{"formula": "suspended 8-cation-layer-thick TiO2 membrane cut parallel to the (100) plane of anatase (I41/amd)", "case": "no adsorbates", "xc": "r2SCAN+rVV10", "remark": "not checked against measurements", "γ_surf (mean of both faces) [J m-2]": 0.97, "absolute value of the vacuum-level discontinuity across the film [eV]": 0.00}
{"formula": "Si", "case": "C–As defect pair (C_i–As_Si), minimum-energy configuration at every charge state", "xc": "hybrid DFT (HSE06)", "ΔEf (q = -1, EF = E_VBM) at a hydrostatic volume change ΔV/V0 = -1.5% [meV]": 60, "ΔEf (q = -1, EF = E_VBM) at a hydrostatic volume change ΔV/V0 = +1.5% [meV]": -61, "change in defect formation energy at -2% biaxial strain in the (001) plane, most favorable orientation, charge state -1, Fermi level at the VBM [meV]": -423, "change in defect formation energy at +2% biaxial strain in the (001) plane, most favorable orientation, charge state -1, Fermi level at the VBM [meV]": -477, "E_form(ε = -1%) − E_form(ε = 0), uniaxial σ ∥ [110], q = -1, EF = EV, lowest-energy orientation [meV]": -186, "E_form(ε = +1%) − E_form(ε = 0), uniaxial σ ∥ [110], q = -1, EF = EV, lowest-energy orientation [meV]": -132}
{"formula": "Hdmap adsorbed on Cu(111)", "case": "Hdmap: 1-dimethylamino-2-propanol", "xc": "detailed balance with unit sticking on optB88-vdW//rev-vdW-DF2", "remark": "the same calculation in rev-vdW-DF2 missed its lab check on binding energies", "log₁₀ of the desorption rate coefficient in s⁻¹ at 200 °C": 8.0, "log₁₀ of the desorption rate coefficient in s⁻¹ at 300 °C": 9.5, "log₁₀ of the desorption rate coefficient in s⁻¹ at 400 °C": 10.6}
{"formula": "reaction RuCl* → Ru* + Cl* on Ru/Si-terminated CsCl-type RuSi(110)", "xc": "harmonic transition-state theory on rev-vdW-DF2", "remark": "this method missed its lab check on barriers", "log₁₀ of the forward rate constant kf (s⁻¹) at 200 °C": 3.4, "log₁₀ of the forward rate constant kf (s⁻¹) at 300 °C": 5.0, "log₁₀ of the forward rate constant kf (s⁻¹) at 400 °C": 6.1, "log10(k_rev/s⁻¹) at 300 °C, per site at unit coverages": 12.0}
{"formula": "Al(CH3CH(CH2)CH3)F2(ads) on CoAl(110) terminated by a mixed Al/Co layer", "xc": "rev-vdW-DF2", "ΔE_ZPE upon adsorption [eV]": -0.04, "net adsorbate charge (Bader partitioning of the electron density) [e]": -0.35, "work function shift on adsorption at 1 adsorbate per 0.91 nm² [eV]": -0.21, "maximum harmonic vibrational wavenumber of the adsorbate [cm^-1]": 2990}
{"formula": "HCOO on CH2CHCH2/Mo(110) at a precoverage of 2.7 CH2CHCH2/nm²", "case": "1.12 nm² of surface per periodic cell", "xc": "RPBE//rev-vdW-DF2", "remark": "the same calculation in rev-vdW-DF2 missed its lab check on clean surfaces", "ΔE_form with H2O, CH4 and H2 gases as the energy reference [eV]": 1.16, "adsorption energy difference from the bare surface (positive if weaker) [eV]": 0.18}
{"formula": "gas-phase dissociative electron attachment e⁻ + MgCp2 → MgCp⁻ + Cp", "xc": "r2SCAN-D4//ωB97X-D3(BJ)", "remark": "not checked against measurements", "thermochemical onset at 0 K [eV]": 2.58}
{"formula": "CF2 on monoclinic HfO2(001) after fluorination to 7.6 bridging F per square nanometre", "case": "adsorbed without dissociation, 0.95/nm²", "xc": "rev-vdW-DF2//r2SCAN+rVV10", "remark": "not checked against measurements; one of several forms of this termination; the surface is metastable, as it has a lower form; at best metastable, as a reacted form is lower in r2SCAN+rVV10", "adsorption energy (negative if bound) [eV]": -1.06}
{"formula": "aqueous cleavage of the Si-N bond of SiF3-NHSiH3 (a cluster model of silicon nitride) by NH2OH (by its O)", "case": "with 3 extra explicit water molecules and 1 M etchant, via an associative route", "xc": "ωB97M-V/SMD//B3LYP-D4", "remark": "this method missed its lab check", "free energy of the H-transfer transition state TS4 relative to the isolated reactants at 25 °C [kJ/mol]": 14.4, "ΔG(INT4) vs. separated reactants (adduct, 25 °C) [kJ/mol]": -17.9, "Gibbs free energy at 25 °C of adduct intermediate Int5 referenced to the infinitely separated reactants [kJ/mol]": -43.3, "Gibbs energy of the sixth activated complex (Si-N cleavage) minus the summed Gibbs energies of the isolated reactants at 25 °C [kJ/mol]": -21.7, "relative Gibbs energy of the post-reaction complex (25 °C, separated reactants as zero) [kJ/mol]": -40.0}
{"formula": "gas-phase reaction GaMe(OMe)2 → GaMe(OMe) + OMe", "xc": "PBE0-D3(BJ)", "remark": "not checked against measurements", "bond dissociation enthalpy at 298 K [kJ/mol]": 354.0, "reaction entropy change at 298 K, 1 bar [J/(mol K)]": 169}
{"formula": "monoclinic ZrO2", "case": "N–Cl defect pair (N_O–Cl_O), charge 0, on the O site with 3 Zr at 2.05 to 2.16 Å and the O site with 4 Zr at 2.15 to 2.27 Å, atom: Cl with 5 Zr at 2.44 to 3.29 Å and 9 O at 2.63 to 3.04 Å, part of the defect", "xc": "r2SCAN ΔSCF", "remark": "such values missed their lab check, which had only other elements", "Cl 2p core-level binding energy shift relative to substitutional Cl on the O site in charge state +1 [eV]": -0.17, "initial-state component of the Cl 2p XPS chemical shift, referenced to chlorine substituting for oxygen in the +1 charge state [eV]": -0.16, "final-state contribution to the Cl 2p core-level shift relative to Cl on the O site in charge state +1 [eV]": -0.01}
{"formula": "silicon at the coincidence-lattice interface of rhodium (111) with the nitrogen-terminated (111) face of TiN", "case": "solute on an Rh site, 1.0 Å from the interface, 1.00 nm²/solute, 16:13 matched surface cells, rotated 13.9°, TiN strained by -0.4%/-0.4%", "xc": "DFT (r2SCAN)", "remark": "not checked against measurements; an idealized interface, with no sites tried inside the TiN", "dopant or impurity segregation energy, bulk Rh substitutional site as zero (negative if trapped) [eV]": -0.10}
{"formula": "gas-phase reaction Mo(CO)6 → Mo(CO)5 + CO", "xc": "a collision-limit estimate on CCSD(T)//PBE0-D3(BJ)", "remark": "not checked against measurements", "log10 of the upper limit to the high-pressure-limit rate constant (s⁻¹) at 200 °C": 1.2, "log10 of the upper limit to the high-pressure-limit rate constant (s⁻¹) at 300 °C": 4.2, "log10 of the upper limit to the high-pressure-limit rate constant (s⁻¹) at 400 °C": 6.4}
{"formula": "gas-phase reaction WCl6 + HF → WFCl5 + HCl", "xc": "ωB97M-V//PBE0-D3(BJ)", "reaction enthalpy change, ΔH_rxn (298 K) [kJ/mol]": -32.0, "Gibbs energy change on reaction at 298 K and 1 bar [kJ/mol]": -37, "Gibbs energy change on reaction at 500 K and 1 bar [kJ/mol]": -41, "Gibbs energy change on reaction at 700 K and 1 bar [kJ/mol]": -45}
{"formula": "neutral Ca atom interacting with a neutral Xe atom in vacuum", "case": "lowest state found, E(AB) − E(A) − E(B)", "xc": "scalar-relativistic LDA", "remark": "not checked against measurements", "energy relative to the separated atoms at R = 0.25 Å [eV]": 10971.1, "energy relative to the separated atoms at R = 0.3 Å [eV]": 7112.2, "energy relative to the separated atoms at R = 0.35 Å [eV]": 4801.1, "energy relative to the separated atoms at R = 0.4 Å [eV]": 3377.5, "energy relative to the separated atoms at R = 0.45 Å [eV]": 2461.7, "energy relative to the separated atoms at R = 0.5 Å [eV]": 1840.2}
{"formula": "pristine TiN(100)", "case": "reaction MoCl5 → MoCl4* + Cl* at a full inhibitor layer of acetic acid (bound by AcOH → C2H3O2* + ½ H2; 5.6 per nm²), cell footprint 1.78 nm²", "xc": "optB88-vdW//r2SCAN+rVV10", "remark": "not checked against measurements; from a constrained structure, not a true saddle", "transition-state energy relative to the separated reactants [eV]": 0.63, "change in transition-state energy on inhibition, inhibited minus uninhibited, most favourable site on each surface [eV]": 5.69}